Ba3ZrSnPbO9 [P3m1] by r2SCAN -> effective mass of electrons 0.33 m₀